NbPt2 in Immm, (010) surface, 4.0 Å film; PBE; E$_{surf}$ 2.45 J/m²
CdPb in No. 187, (11-20) facet, film thickness 8.5 Å; PBEsol; E$_{surf}$ 0.43 J/m²
Ni$_2$Cu$_3$ in No. 12, (001) facet, film thickness 8.0 Å; PBEsol (remark: doubtful: it includes the strain energy of another functional's geometry); E$_{surf}$ 2.64 J/m²
hexagonal zinc telluride in No. 186, (10-10) facet, film thickness 3.7 Å; PBEsol; E$_{surf}$ 0.27 J/m² [experiment: ZnTe (F-43m): surface energy 0.56 J/m² ((110) face, fracture energy, fracture experiments)]